Simulation summary

TaZr2Se4Te2 (P3m1); rev-vdW-DF2; enthalpy of formation -0.9 eV/atom